Calculated properties

r²SCAN+rVV10 run on low-cristobalite SiO2 (101) facet terminated by single silanols at 4.9/nm², O atom (in Cl3H2HfO3Ti; bonded to Ti and Hf) of the adsorbed product of the step Hf-O-H* + TiCl4 → Hf-O-TiCl3* + HCl (earlier: HfCl4 binds at O-H and loses Cl as HCl, then H2O replaces the grafted group's Cl with OH, releasing HCl (three times)), areal coverage of 0.61 per square nanometer (remark: the product may have lower forms) finished: length of the O–Ti bond = 1.78 angstrom, length of the O–Hf bond = 2.00 angstrom, vertical distance above the highest heavy atom of the adsorbate-free surface = 1.6 angstrom
r²SCAN+rVV10 run on hydroxylated anatase TiO2(001), with 4.7 terminal OH per nm², surface O atom (bonded to Ti, and to Zn of the adsorbate; accepting an H bond from O; 0.1 Å below the adsorbate-free surface's top heavy atom) beside the adsorbed product of the step O-H* + ZnEt2 → O-ZnEt* + C2H6, coverage 0.78 per nm² (remark: the real surface's full reconstruction is left out; the product may have lower forms) finished: length of the O–Ti bond = 1.75 angstrom, O–Zn(ads) bond length = 1.90 angstrom, H-bond distance as acceptor, measured to the H on the donor O = 1.58 angstrom
r²SCAN+rVV10 run on (111)-oriented TiN with O on every N site of the next growth layer and H attached to one of every three such O atoms, surface O atom (bonded to 3 Ti, and to Hf of the adsorbate; level with the adsorbate-free surface's top heavy atom) beside the adsorbed product of the step O-H* + Hf(NMe2)4 → O-Hf(NMe2)3* + HNMe2, areal coverage of 1.08 per square nanometer (remark: an idealized termination; the product may have lower forms) finished: length of the O–Ti bond = 2.11 angstrom, O–Hf(ads) bond length = 2.08 angstrom